Computed values

r2SCAN on HSE06 geometries predicts that the Cu_i–La_Hf center in monoclinic HfO2 (P21/c) (charge +1, spin 1/2, about C1 symmetry, nucleus: Hf with 7 O at 2.06 to 2.21 Å and 1 Cu at 2.56 Å, 2.56 Å from the atom with the most spin) (remark: hardly checked against measurements for such a metal; the isotropic part lacks core polarization) has an isotropic component of the ¹⁷⁷Hf hyperfine tensor of -5.89 MHz and an axial part (A∥ − A_iso)/2 of the ¹⁷⁷Hf hyperfine tensor of -0.31 MHz. optB88-vdW//rev-vdW-DF2 predicts that the reaction SiH2Cl2* → SiH2Cl* + Cl* on Si-terminated TaSi2(10-12) precovered with 15.7 F per nm² (1.53 nm² cell) (remark: the same calculation in rev-vdW-DF2 missed its lab check on clean surfaces' barriers; the surface itself rearranges; the layer rearranges into a lower form than its reference; it may split as it lands; the layer has a lower arrangement that the search missed; counts from the reactant's rearranged layer; the top may be too high, as its layer is in a higher form than the reactant's; the search may have missed a lower arrangement of the layer; may include a further rebuilding of the surface) has an E_a from the adsorbed reactant of 3.11 eV. r2SCAN meta-GGA gives interstitial Ar in Al7BN8 (Cm) (an ordered alloy) (remark: the guest may have taken a host atom's site) a QTAIM charge of the Ar atom with the defect in the +3 charge state of -0.13 e and a QTAIM charge of the Ar atom with the defect in the +2 charge state of -0.13 e. r2SCAN meta-GGA gives C_O + H near the interface of amorphous Al2O3 on amorphous InGaZn4O7 (distance from interface 1 into the amorphous InGaZn4O7: 1.9 Å) (remark: one site in one model; includes a wider rearrangement of the stack; the passivant doesn't stay bonded at the defect; its depth differs with its charge; not checked against measurements) a binding energy of H relative to a free H atom (positive if bound), charge state +2 before and after binding of 2.29 eV. LDA on r2SCAN+rVV10 geometries gives a freestanding (111)-oriented Hf0.5Zr0.5O2 thin film 6 cation layers thick, cut from the ferroelectric orthorhombic Pca2_1 phase (polar axis c, Hf and Zr in alternate planes, with 1 × (OH⁻ added on the positive face and H⁺ added on the negative face), doped with 1 Si for Hf per 45 Å² cell, dopants in the outermost cation layer at the polarization's positive face) (remark: not checked against measurements; sensitive to the arrangement of H) a ΔE_vac(doped) − ΔE_vac(undoped) with ΔE_vac taken as positive minus negative polar face of -0.27 eV. rev-vdW-DF2 predicts that Ni/Si-terminated NiSi(111) precovered with 1.9 (EtCp) per nm², with SiHI2 adsorbed (1.54 nm² surface supercell) has a Bader charge on the adsorbate (net) of -0.32 e, an adsorbate-induced work function change of 0.34 eV and a maximum harmonic vibrational wavenumber of the adsorbate of 2110 cm-1. DD-r2SCAN predicts that Ti on Si's site next to a vacancy of C in 4H-SiC (P63mc) (in its lowest form at each charge) (remark: not checked against measurements) has a minimum eigenvalue of the elastic dipole tensor P(q = +2), electron chemical potential at the VBM (positive for a defect that expands the host) of -7.6 eV, a second-largest principal value of the elastic dipole tensor P_ij at q = +2 with the Fermi level at the valence band edge (positive sign for expansion) of 4.3 eV and a largest principal value of the elastic dipole tensor in charge state +2 with the Fermi level at the VBM (positive for lattice expansion) of 10.6 eV. binary-encounter-Bethe (BEB) theory on Hartree-Fock orbitals with an ωB97M-V threshold gives gaseous GaCl2(OH) (name: dichloro(hydroxo)gallium) (remark: this method missed its lab check) a maximum total electron-impact ionization cross section of 9.95 Å². LAK + defect scattering theory predicts that the V_Hf–N_i center in HfSi (Pnma) (remark: not checked against measurements; only the initial slope, as a whole at.% may add far less; spin-orbit coupling would change it) has an average residual resistivity per at.% over crystal directions, dilute limit of 127 μΩ cm per at.%. rev-vdW-DF2 predicts that O2 on MeCp-covered Rh(211) (MeCp coverage 1.7 nm⁻²) (1.78 nm² surface supercell) (remark: the layer rearranges into a lower form than its reference; it may split as it lands) has a Bader charge on the adsorbate (net) of -0.73 e, an adsorbate-induced work function change of 0.20 eV and a maximum harmonic vibrational wavenumber of the adsorbate of 732 cm-1. r2SCAN+rVV10 gives single-layer SnS2 stacked on polar single-layer Ga2Se3 with the α-In2Se3 structure (1×1-on-1×1 interface, polar layer strained to the common lattice, its dipole toward SnS2 relative to its dipole pointing away) (remark: not checked against measurements; rough, as the gap is nearly or fully closed) a change in the electrostatic potential step ΔV (vacuum above minus vacuum below) of 2.295 V. harmonic transition-state theory on optB88-vdW//rev-vdW-DF2 predicts that the reaction CH3OH* → CH2OH* + H* on Ru(0001) precovered with 5.9 CO per nm² (1.02 nm² cell) (remark: the same calculation in rev-vdW-DF2 missed its lab check on clean surfaces' barriers) has a decadic logarithm of the forward rate coefficient in s⁻¹ at 200 °C of 4.0, a decadic logarithm of the forward rate coefficient in s⁻¹ at 300 °C of 5.4, a decadic logarithm of the forward rate coefficient in s⁻¹ at 400 °C of 6.4 and a log10 of the site-normalized backward rate constant in s⁻¹ at unit coverages, 300 °C of 6.2. DD-r2SCAN gives the Cu_i–C_O center in corundum (Al2O3) (ground-state configuration in each charge state) (remark: not checked against measurements) a V_rel (q = 0) of 15.5 Å^3. HSE06 hybrid DFT gives the V_Ge–S_Ge center in Ge (at the measured lattice, charge +1, spin 1/2, about Cs symmetry, nucleus: Ge with 4 Ge at 2.44 to 2.48 Å, 5.85 Å from the atom with the most spin, mean of 2 alike) (remark: probably depends on the cell's size; sensitive to the k-mesh; rough, as it's sensitive to the k-mesh; the isotropic part lacks core polarization) a ⁷³Ge principal hyperfine coupling constant of smallest magnitude of -8.19 MHz, an intermediate-magnitude principal value of the ⁷³Ge hyperfine tensor of -8.47 MHz and a germanium-73 hyperfine interaction along the principal axis of strongest coupling of -15.1 MHz. HSE06 on r2SCAN geometries predicts that an O atom (bonded to 2 In and 1 Ga; 2.40 Å from the defect) at an O vacancy with one H 2.9 Å away (charge -1; as H on metal; the missing O was bonded to 2 In, 1 Ga and 1 Zn; the metals nearest to the vacant site are Ga at 1.4 Å, In at 2.0 Å, In at 2.2 Å, Zn at 2.4 Å and Ga at 3.2 Å) in amorphous In-Ga-Zn-O (In:Ga:Zn = 3:1:1) (remark: such values missed their lab check; a learned potential made the glass; the structure isn't a minimum in HSE06; it may ionize in a larger cell; metals trap two of the electrons, and in HSE06 such forms are almost never as stable as charge +1) has a C_Q(¹⁷O) of 5.78 MHz. r2SCAN meta-GGA predicts that the point defect Mg_Sc in cubic Sc2O3 (Ia-3) (scandium site having 6 oxygen neighbours, mean distance 2.12 Å, excess of spin-up over spin-down worth 1 μB at charge 0 and 0 μB at charge -1, charge -1 relaxed to a metastable form) (remark: the same atoms are lower as another defect) has a total mass-weighted distortion ΔQ (0/-1) of 1.55 amu^½ Å and a maximum displacement of any atom between the q = 0 and q = -1 geometries of 0.14 Å. rev-vdW-DF2 on r2SCAN+rVV10 geometries gives the reaction Si-O + HCl → Si-Cl + H-O of one molecule with one Si-O bond in densified amorphous SiO2 (mean over 3 typical bonds) (remark: barely checked against measurements; the glass is a bond-switching model; probably about 0.2 eV too low, to judge by coupled cluster on molecules; at some sites the attacked bond doesn't fully break) an E_TS (vs. free gas + empty glass) of 2.34 eV and an energy barrier relative to the most stable pre-reaction complex at the bond of 1.16 eV. r2SCAN on r2SCAN+rVV10 geometries gives intact adsorbed HCOOH on clean (100) surface of copper (adsorbed at an areal density of 0.99/nm²) a Φ_(surface+adsorbate) of 4.01 eV. HSE06 ΔSCF on r2SCAN geometries predicts that a metal with a share of the trapped electrons at an O vacancy holding one H (charge -1; with two electrons trapped on metals) in amorphous InGaZnO4 (cooled at 3 K/ps) (remark: not checked against measurements; a learned potential made the glass; without the cell's charged background, about 0.2 eV higher per unit of positive charge; some sites may ionize in a larger cell; some sites include a lasting rearrangement of the glass; most sites are probably less stable than at charge +1) has an avg. ΔBE(Ga 2p) (24 Ga sites, vs. mean Ga BE of the defect-free film) of -0.53 eV, a Ga 2p binding energy minus its mean value in the defect-free film (minimum over 24 Ga sites) of -1.01 eV, a Ga 2p BE shift vs. the defect-free film's Ga mean (highest of 24 sites occupied by Ga) of -0.15 eV, an avg. ΔBE(In 3d) (23 In sites, vs. mean In BE of the defect-free film) of -0.35 eV, an In 3d binding energy minus its mean value in the defect-free film (minimum over 23 In sites) of -0.67 eV and an In 3d BE shift vs. the defect-free film's In mean (highest of 23 sites occupied by In) of 0.11 eV. r2SCAN on HSE06 geometries gives the Hf_Zr–Ge_Zr center in m-ZrO2 (charge +1, spin 1/2, about C1 symmetry, nucleus: O with 3 Zr at 2.06 to 2.15 Å, 2.62 Å from the atom with the most spin) (remark: in a test radical the isotropic part was over 25% off the all-electron value) a ¹⁷O Fermi contact term of -14.7 MHz and an anisotropic ¹⁷O hyperfine coupling constant b (A∥ = a + 2b) of -14.7 MHz. r2SCAN ΔSCF on r2SCAN+rVV10 geometries predicts that a surface Ti atom (bonded to 8 Si, and to N of the adsorbate; 0.2 Å above the adsorbate-free surface's top heavy atom) beside intact adsorbed Zr(NMe2)4 on bare TiSi2 (001) substrate (C54 phase) (adsorbed at an areal density of 0.64/nm²) (remark: its lab check passed, but had no case like this; the thin slab distorts; the surface is metastable, as it has a lower form; a bond of the surface opens) has a Ti 2p3/2 chemical shift referenced to the substrate's own Ti 2p3/2 line of 0.70 eV, an initial-state component of the Ti 2p3/2 binding energy shift with respect to the substrate line of 1.00 eV and a relaxation contribution to the Ti 2p3/2 chemical shift with respect to the substrate peak of -0.30 eV. RPBE on rescaled r2SCAN geometries predicts that a free-standing 2.92 nm thick (111) film of TaN (Fm-3m) (23 atomic layers, both faces Ta-terminated) (remark: this method missed its lab check on elements' work functions) has a WF of 4.79 eV. harmonic transition-state theory on RPBE//rev-vdW-DF2 gives cleavage of AlBrCl2* into AlCl2* + Br* on a D0₂₃ ZrAl3(110) slab terminated by Al a decadic logarithm of the forward rate coefficient in s⁻¹ at 200 °C of 12.0, a decadic logarithm of the forward rate coefficient in s⁻¹ at 300 °C of 12.2, a decadic logarithm of the forward rate coefficient in s⁻¹ at 400 °C of 12.2, a log10 of the site-normalized backward rate constant in s⁻¹ at unit coverages, 300 °C of 10.1 and a reactive sticking coefficient at 300 °C (log10) of 0.0. DD-r2SCAN predicts that the point defect Cl_O in bixbyite Y2O3 (overall spin moment 1 μB when the defect charge is 0, 2 μB when it is -1) (remark: the host also self-traps holes; such values missed their lab check) has a full width at half maximum of the emission band at 0 K for hole capture at charge -1 of 0.57 eV.